DFT results

DFT (r2SCAN) gives In_Hf point defect close to the interface of amorphous HfO₂ on amorphous In₂O₃ (a-HfO₂ side, 1.3 Å from interface 1, site with 6 O nearest neighbors) (remark: one site in one model; a metastable level in HSE06; not converged with the cell's size; the same calculation in HSE06 missed its lab check) a transition level above valence band of amorphous In2O3 (0/-1) of 0.42 eV.